Computed values

Task: estimate the r2SCAN+rVV10 result for cubic Al₅Se₈ (F-43m, #216).
Answer: crystal density 4.53 g/cm3, decomposition energy ΔE_d (compound minus competing phases) 68 meV atom⁻¹, energy of cohesion 3.99 eV/atom and Fermi-level density of states 0.59 per eV per atom

Task: estimate the r2SCAN result for tetragonal YLa₂Sb₂ (P4/mbm, #127).
Answer: crystal density 6.35 g/cm3, decomposition energy ΔE_d (compound minus competing phases) 6 meV atom⁻¹, energy of cohesion 4.64 eV/atom and Fermi-level density of states 0.72 per eV per atom

Q: What does r2SCAN give for tetragonal Zn₄Zr₃Mg (I4/mmm, #139)?
A: The crystal density is 6.50 g/cm3, the decomposition energy ΔE_d (compound minus competing phases) is 13 meV atom⁻¹ and the Fermi-level density of states is 0.34 per eV per atom.

Task: estimate the r2SCAN+rVV10 result for orthorhombic Pd₃Ca₂ (Immm, #71).
Answer: crystal density 6.43 g/cm3, decomposition energy ΔE_d (compound minus competing phases) 13 meV atom⁻¹, energy of cohesion 4.21 eV/atom and Fermi-level density of states 0.29 per eV per atom

Q: What does r2SCAN+rVV10 give for cubic Sn₃SrS₄ (Pm-3m, #221)?
A: The crystal density is 4.75 g/cm3, the energy of cohesion is 4.03 eV/atom and the Fermi-level density of states is 0.009 per eV per atom.

Q: What does r2SCAN give for rhombohedral Ti₂AsTe₂ (R-3m, #166)?
A: The crystal density is 5.91 g/cm3, the decomposition energy ΔE_d (compound minus competing phases) is -3 meV atom⁻¹, the energy of cohesion is 4.28 eV/atom and the Fermi-level density of states is 0.45 per eV per atom.

Task: estimate the r2SCAN result for ScMg2Cu (I4/mmm).
Answer: crystal density 3.35 g/cm3, decomposition energy ΔE_d (compound minus competing phases) 15 meV atom⁻¹, energy of cohesion 2.96 eV/atom and Fermi-level density of states 0.70 per eV per atom

Q: What does r2SCAN+U give for trigonal CoLi₂O₂ (P-3m1, #164)?
A: The crystal density is 4.07 g/cm3 and the decomposition energy ΔE_d (compound minus competing phases) is 6 meV atom⁻¹.

Task: estimate the r2SCAN+rVV10 result for Ag2HgI4 (P-42m).
Answer: crystal density 5.98 g/cm3, decomposition energy ΔE_d (compound minus competing phases) 9 meV atom⁻¹ and energy of cohesion 2.13 eV/atom
When Ag2HgI4 (α (tetragonal)) is measured, the density is 6.02 g/cm³.

Task: estimate the r2SCAN result for cubic SnCu₄Sc (F-43m, #216).
Answer: crystal density 7.95 g/cm3, decomposition energy ΔE_d (compound minus competing phases) 98 meV atom⁻¹, energy of cohesion 4.02 eV/atom and Fermi-level density of states 0.64 per eV per atom

Task: estimate the r2SCAN result for Ru2SiB2 (Cmmm).
Answer: crystal density 8.17 g/cm3, decomposition energy ΔE_d (compound minus competing phases) 374 meV atom⁻¹, energy of cohesion 6.01 eV/atom and Fermi-level density of states 0.36 per eV per atom

Q: What does PBEsol give for tetragonal Sn₃Sr₅ (I4/mcm, #140)?
A: The crystal density is 4.52 g/cm3, the decomposition energy ΔE_d (compound minus competing phases) is 2 meV atom⁻¹ and the Fermi-level density of states is 0.46 per eV per atom.

Task: estimate the r2SCAN result for HoCd2 (P6/mmm).
Answer: crystal density 9.08 g/cm3, decomposition energy ΔE_d (compound minus competing phases) -27 meV atom⁻¹ and Fermi-level density of states 0.64 per eV per atom

Q: What does r2SCAN give for wurtz-stannite GaCd₂AgS₄?
A: The crystal density is 4.69 g/cm3, the decomposition energy ΔE_d (compound minus competing phases) is -1 meV atom⁻¹ and the energy of cohesion is 3.18 eV/atom.
In the lab, it shows a density of 4.726 g/cm³ (orthorhombic, X-ray density).

Task: estimate the r2SCAN result for tetragonal In₂Pd₈Po (P4/mmm, #123).
Answer: crystal density 11.19 g/cm3, decomposition energy ΔE_d (compound minus competing phases) 12 meV atom⁻¹, energy of cohesion 4.02 eV/atom and Fermi-level density of states 0.28 per eV per atom

Task: estimate the HSEsol result for Ag2CuSbTe4 (I-42m).
Answer: crystal density 6.25 g/cm3 and decomposition energy ΔE_d (compound minus competing phases) 51 meV atom⁻¹